HSE06-D3(BJ)//r2SCAN+rVV10 gives the reaction O-H* + HfCp(NMe2)3 → O-Hf(C5H5)(NMe2)2* + HNMe2 (HfCp(NMe2)3 = (cyclopentadienyl)tris(dimethylamido)hafnium) at a full inhibitor layer of iodoethane (bound by EtI → C2H5* + I*; 1.7 per nm²) on amorphous HfO2 surface bearing 6.7 OH groups per nm² (in-plane cell area 1.19 nm²) (remark: not checked against measurements; a spectator ligand has slipped on or left its metal; one patch of a glass that a learned potential made) an adsorbed-product state energy with respect to the isolated reactants of -1.20 eV.

PBEsol + harmonic transition-state theory on rescaled RPBE geometries and vibrations predicts that H_i diffusion in Ni [Fm-3m, No. 225] (FM, no tunneling correction, at 1 bar H2, dilute limit, compound formation neglected) (remark: the same calculation in RPBE missed its lab check on activation energies; beyond the dilute limit, so only a formal value) has a log₁₀ of the permeability Φ (atoms m⁻¹ s⁻¹) at 100 °C of 14.0.

r2SCAN-D4//ωB97X-D3(BJ) gives the gas-phase electron-impact dissociative ionization e + CClBr2I → CClBrI⁺ + Br + 2e a 0 K thermochemical threshold energy of 9.78 eV.

DFT (r2SCAN) predicts that interstitial H in amorphous In-Zn oxide (In:Zn = 5:1) (174-atom sample no. 2) (remark: a learned potential made the glass; the activation energy is too high, to judge by measurements) has a migration energy for long-range transport measured from the global-minimum site, charge state +1 of 1.13 eV.

r2SCAN+rVV10 predicts that one Y atom on suspended single-layer 1T-TiS2 with a closest-spaced pair of V_S, one per face (most stable binding configuration) (remark: the spin state depends on the k-mesh) has a Hirshfeld spin population of Y, N↑ − N↓ of 0.06 μB and a spin moment of the whole cell (N↑ − N↓) of 5 μB.

r2SCAN on HSE06 geometries gives a substitutional O impurity at the P site in ZB InP (charge 0, spin 1/2, about Td symmetry, nucleus: P with 4 In at 2.56 to 2.57 Å, 8.32 Å from the atom with the most spin, mean of 12 alike) a spin-up minus spin-down electron count in the atom's Voronoi cell of 0.007 electrons.

DFT-PBEsol gives a random distribution of interstitial oxygen in Co [P63/mmc, No. 194] (6.2 per 100 host sites, ferromagnetic initial configuration) a minimum O–O nearest-neighbor distance of 2.41 Å, a minimum O–Co nearest-neighbor distance of 1.86 Å and a minimum Co–Co nearest-neighbor distance of 2.24 Å.

RPBE predicts that P at the coincidence interface of Rh(111) with Ti-terminated TiN(111) (one solute atom per 1.00 nm², matched at 16:13 surface cells, rotated by 13.9°, TiN strained by -0.4% and -0.4%) (remark: the same calculation in r2SCAN missed its lab check; an idealized interface, with no sites tried inside the TiN; the conductor would break within itself first) has a ΔW_sep per solute atom (Rice-Wang), solute on the TiN fracture surface, negative for embrittlement of -1.26 eV.

DFT-PBEsol gives a substitutional Hf impurity at the Al site in zinc blende AlAs [F-43m, No. 216] (q = +1) a Hf–As distance to the 4 nearest As neighbors of 2.56 Å and a Hf–As stretching force constant for the 4 nearest As neighbors of 8.5 eV/Å².

HSE06 (partly with r2SCAN force constants) + T-matrix and Boltzmann transport gives a substitutional P impurity at the In site in bixbyite In2O3 (In position of site symmetry C2, defect charge +2, electron-phonon scattering not included) (remark: the same calculation in r2SCAN missed its lab check on dopants that give free carriers; the defect's scattering is probably a little low) a defect density required to reduce the lattice thermal conductivity by 10% at 300 K of 1.3e+19 cm^-3 and a defect density required to reduce the lattice thermal conductivity by 50% at 300 K of 2.2e+20 cm^-3.

scalar-relativistic CCSD(T) predicts that an isolated pair of neutral B and Co atoms (lowest electronic state found, relative to the separate atoms) (remark: not checked against measurements) has an interaction potential at an internuclear distance of 0.8 Å of 46.79 eV, an interaction potential at an internuclear distance of 0.9 Å of 25.43 eV, an interaction potential at an internuclear distance of 1 Å of 13.57 eV, an interaction potential at an internuclear distance of 1.1 Å of 6.739 eV, an interaction potential at an internuclear distance of 1.2 Å of 2.703 eV and an interaction potential at an internuclear distance of 1.3 Å of 0.332 eV.

r2SCAN+rVV10 gives W on Mo's site beside a vacancy of Te in free-standing monolayer 2H-MoTe2 (remark: not checked against measurements) an association energy (neutral pair from neutral constituents, isolated defects minus complex) of 0.04 eV.

DFT (r2SCAN) gives interstitial O in amorphous In-Ga-Zn oxide (In:Ga:Zn = 2:1:3) (at a site where it rests at charge 0 as a peroxide ion, with O bonded to Ga at 1.91 Å, In at 2.38 Å, and O bonded to Zn at 2.01 Å, Zn at 2.02 Å, Zn at 2.15 Å, Fermi level at the conduction band minimum, against ½O2) (remark: a learned potential made the glass; not checked against measurements, and a related check on crystals missed; one site in one model) an E_f (q = 0) of 0.79 eV.

DFT (r2SCAN) gives a Si dangling bond (backed by two Ge and one Si) with added S near the interface of HfO2/SiO2 on Si0.75Ge0.25(001) strained to Si (0.6 Å into the Si0.75Ge0.25 from interface 4, lower (001) face of Si0.75Ge0.25 against SiO2) (remark: one site in one model; the site was built around H, so may be tight; a lower structure may be missing; the passivant also bonds to other atoms; not checked against measurements) a passivation reaction energy (negative if exothermic) exchanging atoms with orthorhombic S8 (Fermi level at mid-gap of Si0.75Ge0.25) of -1.00 eV and a passivation reaction energy (negative if exothermic) from H2S, releasing H2 (Fermi level at mid-gap of Si0.75Ge0.25) of -0.72 eV.

RPBE//r2SCAN+rVV10 gives the removal of one surface atom as SiF4(g) on β-Si3N4(0001) precovered with 6.0 F nm⁻² and 6.0 NH nm⁻², with a further 5.3 HF nm⁻² adsorbed (1.50 nm² slab cell) (remark: not checked against measurements; a rebuilt layer, which a real surface needn't reach; an upper bound) a removal energy at the easiest site found, with any ligands taken from the surface of 2.56 eV.

PBEsol + Landauer transport predicts that B at the Σ11 (113) symmetric tilt boundary about [1-10] in fcc Rh (at interstitial sites, 8.35 atoms nm⁻² of solute) (remark: the same calculation in r2SCAN missed its lab check on pure metals' clean boundaries; may not be converged) has an increase in resistance-area product over the clean boundary of 0.153 fΩ m², an AR of 0.354 fΩ m², a mean electron reflectance of 45.4 % and a conductance per area from the Landauer formula of 1.282 ×10¹⁵ S/m².